First-principles data

Compound	Space group	Functional	Remark	Highest optical phonon frequency at Γ [1/cm]
ordered In₀.₈Ga₀.₂As₀.₈Sb₀.₂	R3m, rhombohedral	DFT (PBEsol)	without LO-TO splitting	242
SrCu₂S₂	P3̄m1, trigonal	r2SCAN meta-GGA	without LO-TO splitting	305